First-principles data

We ran HSE06 on a pair made of Zr substituting for Hf and Sc substituting for Hf (Zr$_\text{Hf}$–Sc$_\text{Hf}$) in monoclinic hafnium oxide (charge 0, spin 1/2, about C1 symmetry, nucleus: Hf with 7 O at 2.04 to 2.23 Å, 2.23 Å from the atom with the most spin) (remark: the isotropic part lacks core polarization) and found that its principal ¹⁷⁷Hf hyperfine value (smallest in size) is -13.2 MHz, its principal ¹⁷⁷Hf hyperfine value (middle in size) is -14.0 MHz and its principal ¹⁷⁷Hf hyperfine value (largest in size) is -15.6 MHz. When a pair made of Y substituting for Zr and F substituting for O (Y$_\text{Zr}$–F$_\text{O}$) in HZO (HfZrO$_4$) (No. 7) (polar orthorhombic phase, Hf and Zr in alternate (001) planes, charge -1, spin 1/2, on the O site with 1 Hf and 2 Zr at a mean 2.11 Å, about C1 symmetry, nucleus: Hf with 7 O at 2.06 to 2.23 Å, 3.39 Å from the atom with the most spin) is calculated with HSE06 (remark: hardly checked against measurements for such a metal; this charge is never the stable one; the isotropic part lacks core polarization), the principal ¹⁷⁷Hf hyperfine value (smallest in size) is 24.1 MHz, the principal ¹⁷⁷Hf hyperfine value (middle in size) is 26.3 MHz and the principal ¹⁷⁷Hf hyperfine value (largest in size) is 26.7 MHz.